FeAlBr₆ (space group #8) by hybrid DFT (HSE06) → size of the largest magnetic moment inside any iron atomic sphere 3.88 μB, size of the largest magnetic moment inside any bromine atomic sphere 0.19 μB